Task: estimate the HSE06 on r2SCAN geometries result for an H atom (neighbours Ga at 1.53 Å (which has 3 O), Zn at 2.08 Å (3 O); nearest O at 2.12 and 2.71 Å) at an O vacancy with one H 3.9 Å away (charge 0; as H on metal; the missing O was bonded to 1 In, 2 Ga and 1 Zn; the metals nearest to the vacant site are In at 2.0 Å, Zn at 2.3 Å, Zn at 2.4 Å, In at 2.6 Å and Zn at 3.5 Å) in amorphous InGaZnO4 of low density (5.24 g/cm³) (remark: not checked against measurements; a learned potential made the glass; it may ionize in a larger cell; this form is never the stable one in HSE06).
Answer: isotropic ¹H hyperfine coupling 8.6 MHz, principal ¹H hyperfine value (smallest in size) 6.9 MHz, principal ¹H hyperfine value (middle in size) 7.7 MHz and principal ¹H hyperfine value (largest in size) 11.1 MHz

Task: estimate the r2SCAN ΔSCF on r2SCAN+rVV10 geometries result for a surface O atom (bonded to 3 Al; 2.4 Å below the adsorbate-free surface's top heavy atom) beside reacted HNMe2 (turned into C2H8N (with H from the slab, with no bond to the surface)) on hydroxylated α-Al2O3(0001), with 5.1 terminal OH and 5.1 bridging OH per nm² (coverage 0.73 per nm²) (remark: other products may be lower).
Answer: core-level O 1s binding energy (from the vacuum level of the adsorbate-free surface, calibrated to one measured line) 536.02 eV, core-level O 1s binding-energy shift (relative to the substrate's own line) -0.50 eV, initial-state part of the O 1s shift (relative to the substrate's own line) -0.75 eV and final-state (screening) part of the O 1s shift (relative to the substrate's own line) 0.25 eV

Task: estimate the LAK on r2SCAN geometries result for an O atom (bonded to 2 In and 2 Ga; 3.77 Å from the defect) at interstitial H (charge -1; as H on metal; nearest metals Ga at 1.6 Å, Ga at 1.8 Å, Ga at 2.8 Å, In at 3.0 Å and Ga at 3.2 Å) in amorphous In-Ga-Zn-O (In:Ga:Zn = 1:2:1) (remark: such values missed their lab check; a learned potential made the glass; usually not the lowest form at this charge).
Answer: quadrupole coupling C_Q of ¹⁷O -2.05 MHz

Q: What does ωB97X-D3(BJ) give for the product complex of the gas-phase ligand exchange Hf(N(CH3)2)4 + AlI3 → Hf(N(CH3)2)3I + Al(N(CH3)2)I2 (singlet state)?
A: The Hf-N distance (bond that the reaction breaks) is 2.36 Å, the Hf-N Mayer bond order (bond that the reaction breaks) is 0.49, the Al-I distance (bond that the reaction breaks) is 5.20 Å, the Al-I Mayer bond order (bond that the reaction breaks) is 0.00, the Hf-I distance (bond that the reaction forms) is 2.78 Å and the Hf-I Mayer bond order (bond that the reaction forms) is 1.06.

Q: What does HSE06 on r2SCAN+rVV10 geometries give for t-phase Hf0.5Zr0.5O2 (space group P42/nmc) with 12.5 cation% Ce (on a (111) polar-phase template at -2% epitaxial strain, in its own energetically favored orientation, one Hf14Zr14Ce4O64 quasirandom configuration) (remark: not checked against measurements; the tetragonal cell is distorted, and is tetragonal only on average)?
A: The highest filled level relative to the polar Pca21 film's (aligned at the anions) is -0.15 eV and the lowest empty level relative to the polar Pca21 film's (aligned at the anions) is -0.09 eV.

Task: estimate the HISS result for O vacancy with 2 added F atoms near the amorphous HfO2/amorphous InGaZnO4 interface (5.7 Å into the a-HfO2 from interface 1) (remark: one site in one model; a lower structure may be missing; not checked against measurements).
Answer: passivation reaction energy (negative if exothermic) exchanging atoms with F2 molecules (Fermi level at mid-gap of amorphous InGaZnO4) -4.68 eV and passivation reaction energy (negative if exothermic) from 2 HF, releasing H2 (Fermi level at mid-gap of amorphous InGaZnO4) 1.41 eV

Task: estimate the RPBE//rev-vdW-DF2 result for N2O on O/Ru(0001) at an O precoverage of 9.8 atoms/nm² (A = 1.02 nm²) (remark: the same calculation in rev-vdW-DF2 missed its lab check on clean surfaces; an adsorbed state may be short-lived).
Answer: change in adsorption energy from the clean surface (positive if weaker) 0.13 eV

Q: What does r2SCAN on r2SCAN+rVV10 geometries give for the adsorbed product of the step O-Fe(C5H5)* + O3 → O-Fe(C5H5O3)* (earlier: FeCp2 binds at O-H and loses Cp as CpH) on α-cristobalite SiO2(101) surface with 4.9 single silanol groups per nm² (areal coverage of 0.61 per square nanometer) (remark: the product may have lower forms)?
A: The shift of the vacuum level by the adsorbate (relative to the adsorbate-free surface) is -0.08 eV.

Task: estimate the RPBE on r2SCAN geometries result for interstitial Re (Re_i) diffusion in TaC (Fm-3m) (remark: not checked against measurements).
Answer: migration barrier (in all three dimensions) 1.00 eV and solution energy at the highest saddle (against bulk Re) 11.23 eV

Q: What does rev-vdW-DF2//r2SCAN+rVV10 give for the reaction SiH2Cl* → SiHCl* + H* (decomposition of an adsorbed fragment; the group's H moves to a surface Ge atom that is three or more bonds from its site, and its Si atom bonds to a surface Ge atom that is two bonds from its site) at the two atoms of one dimer (Ge-SiH2Cl and Ge-Cl) on otherwise clean Ge(001)-2×1, strained by −1.5% in its plane (2.48 nm² cell) (remark: r2SCAN+rVV10 missed its lab check on barriers; a higher saddle may lie on the way; a lower path may exist; a state with two lone dangling bonds may have a lower, spin-polarized form; other bonds change too; the reference surface relaxed to a lower form; the surface rearranged as it relaxed)?
A: The activation barrier is 1.64 eV and the reverse barrier is 0.97 eV.

Q: What does HSE06-D3(BJ)//r2SCAN+rVV10 with a CCSD(T) cluster correction give for the etch step (*Si)SiF3 + Br(g) → *Si• + SiBrF3(g) (Br• breaking the last Si-Si back bond; once the site has reacted with 2 F2) on Si(111) with one F on each top Si atom (cell area 1.15 nm²) (remark: this method missed its lab check on barriers; an adsorbed atom starts beneath the surface; its electronic state is in doubt; semilocal DFT tends to lower or remove radicals' barriers)?
A: The activation barrier (from the adsorbed state) is 0.59 eV.

Q: What does harmonic transition-state theory on optB88-vdW//rev-vdW-DF2 give for the reaction NH* → H* + N* on Al-terminated D023-ZrAl3(110) (remark: the same calculation in rev-vdW-DF2 missed its lab check on barriers)?
A: The log10 of the forward rate constant in s⁻¹ (200 °C) is -0.4, the log10 of the forward rate constant in s⁻¹ (300 °C) is 2.0, the log10 of the forward rate constant in s⁻¹ (400 °C) is 3.7 and the log10 of the backward rate constant in s⁻¹ (300 °C, per site at unit coverages) is 2.1.

Task: estimate the r2SCAN result for vacancy-mediated migration of Y in PtAl2 (Fm-3m) (substituting for Al, as a complex with a vacant Al site) (remark: not checked against measurements; activation energies built on it missed their lab check).
Answer: migration barrier (in all three dimensions) 1.12 eV and top of the highest hop in which the guest moves (above the lowest guest-vacancy pair) 0.07 eV

Q: What does DD-PBE0 on HSE06 geometries give for an O vacancy neighboring W substituting for Hf in HfZrO4 (Pc) (polar orthorhombic phase, Hf and Zr in alternate (001) planes, charge +3, spin 1/2, on the O site with 2 Hf and 2 Zr at a mean 2.19 Å, about C1 symmetry, nucleus: O with 1 W at 1.95 Å, 2 Zr at 2.12 to 2.32 Å and 1 Hf at 2.64 Å, 1.95 Å from the atom with the most spin)?
A: The isotropic ¹⁷O hyperfine coupling a is 0.73 MHz, the axial ¹⁷O hyperfine coupling b (A∥ = a + 2b) is -7.68 MHz, the quadrupole coupling eQVzz/h of ¹⁷O is 2.13 MHz and the net spin on the atom (in its Voronoi cell) is 0.055 electrons.

Q: What does rev-vdW-DF2 give for the reaction Ti(C6H6)2(g) + 4 SiH3Cl(g) → TiSi2(s) + C6H6(g) + 2 SiCl2(g) + 3 C2H2(g) + 6 H2(g) (remark: this method missed its lab check, putting depositions too far uphill)?
A: The electronic reaction energy is 7.81 eV, the reaction free energy with each gas at 1 bar (200 °C) is 2.72 eV, the reaction free energy with each gas at 1 bar (300 °C) is 1.77 eV and the reaction free energy with each gas at 1 bar (400 °C) is 0.81 eV.

Q: What does HSE06 give for Sb substituting for Hf in HfSiO4 (I41/amd) (charge -2, spin 1/2, about D2d symmetry, nucleus: Si with 4 O at 1.61 to 1.63 Å, 3.66 Å from the atom with the most spin, mean of 4 alike) (remark: this charge is never the stable one; the isotropic part lacks core polarization)?
A: The isotropic ²⁹Si hyperfine coupling a is 1.43 MHz and the axial ²⁹Si hyperfine coupling b (A∥ = a + 2b) is -0.20 MHz.